Calculated properties

PBEsol gives monoclinic ordered ZnSe0.5Te0.25S0.25 in Pm, monoclinic (m/n superlattice, m = 2, n = 2) a ΔH_f of -0.60 eV atom⁻¹.
PET-OMat-S (machine-learned potential) gives tetragonal CoCu2Ni in P4mm, tetragonal a ΔH_f of 0.04 eV atom⁻¹.
PBE gives tetragonal PtYZn in I4mm, tetragonal (remark: doubtful: it includes the strain energy of another functional's geometry) a ΔH_f of -0.75 eV atom⁻¹.
PBE gives monoclinic Al2BiIn2P2Sb in Pm, monoclinic (m/n superlattice, m = 3, n = 3) a ΔH_f of -0.09 eV atom⁻¹.
MACE-MPA-0 (machine-learned potential) gives tetragonal Al2LaO6Sb in P4/mmm, tetragonal (m/n superlattice, m = 1, n = 1) a ΔH_f of -2.72 eV atom⁻¹.
r2SCAN+rVV10 predicts that monoclinic PdPtSi2 in P21/m, monoclinic (remark: doubtful: it includes the strain energy of another functional's geometry) has a ΔH_f of -0.62 eV atom⁻¹.
PBE gives a sheet of NbS2 (remark: doubtful: it includes the strain energy of another functional's geometry) a ΔH_f of -1.07 eV atom⁻¹.
PBE gives orthorhombic H7Hf2OZr2 in Cmm2, orthorhombic (m/n superlattice, m = 1, n = 1) a ΔH_f of -0.85 eV atom⁻¹.